compound	space group	system	functional	result
MoVC	I-42d	-	PET-MAD-S 1.6 (machine-learned potential)	lowest optical phonon at the zone centre (negative if imaginary) -45.33 cm⁻¹
indium monoselenide (InSe)	I4/mmm	-	PBEsol	density of states within about 0.2 eV of the Fermi level 0.281 states/eV per atom; mean Fermi velocity 3.845 10⁵ m/s
2H-YCuO2	-	-	MS-PBEl	volume 16 Å³/atom
Ba2FeCd	R3m	-	PBEsol	density 4.817 g/cm³; mean distance to the nearest neighbour 3.044 Å; lattice constant a 4.607 Å; lattice constant c 24.92 Å; mean distance from the Cd site to its 3 nearest neighbours 2.660 Å
IrNi2MgB	P4/mmm	-	HSEsol	density of states within about 0.2 eV of the Fermi level 0.107 states/eV per atom
Co2AlSi2	P-3m1	+0.75% equibiaxial strain in (10-10)	LDA	density of states within about 0.2 eV of the Fermi level 0.291 states/eV per atom
delta-TaNO	-	-1.5% equibiaxial strain in (001)	PBEsol	lowest optical phonon at the zone centre (negative if imaginary) 106.4 cm⁻¹; mean electronic relative permittivity 7.403; long-wavelength refractive index (mean over directions) 2.721
Ti2Ga3N5	Imm2	-	PET-MAD-S 1.6 (machine-learned potential)	lowest optical phonon at the zone centre (negative if imaginary) 128.2 cm⁻¹
MnIn4	Im-3m	-	PBEsol+SOC	density of states within about 0.4 eV of the Fermi level 0.419 states/eV per atom; largest spin moment on one atom 2.266 μB; largest orbital moment on one atom, in size 0.003 μB
NbNi2Ga	P4/mmm	-	OFR2	volume 13 Å³/atom
RbIrS2	R-3m	-	PBEsol	energy of formation -0.8 eV/atom
gallium niobate (GaNbO4)	C2/m	+1.5% equibiaxial strain in (010)	r²SCAN	lowest optical phonon at the zone centre (negative if imaginary) 117.7 cm⁻¹